DFT results

Formula  System  Theory  Remark  Ti 2p3/2 relative binding energy (substrate line set to zero) [eV]
clean TiN(100)  surface Ti atom (bonded to 5 N, and to 2 C of the adsorbate; 0.1 Å below the adsorbate-free surface's top heavy atom) beside intact adsorbed thiophene, surface concentration Γ = 0.86 nm⁻²  PBEsol ΔSCF on r²SCAN+rVV10 geometries  its lab check passed, but had no case like this  0.11